Calculated properties

Crystal & Symmetry & System & Method & Remark & Result & lab value \\
\hline
Zr₃TaC₂N₂ & No. 166 & +3% biaxial (0001) strain at constant perpendicular cell length & r2SCAN meta-GGA & without LO-TO splitting & maximum zone-center phonon frequency (no LO-TO splitting) 608 1/cm & - \\
BaSr2InO & P4/mmm & - & HSE06 hybrid DFT & - & average volume per atom 30.0 Å3/atom & - \\
Al₃PSb₂ & No. 119 & -1.5% (001) biaxial strain & B3PW91 & - & theoretical energy band gap 1.88 eV & - \\
LiNbO3-type ZnTiO3 & R3c & -1.6% uniaxial strain along [1-100] & HSE06 hybrid DFT & - & theoretical energy band gap 4.52 eV & unstrained ZnTiO3 (R-3): band gap 3.06 eV \\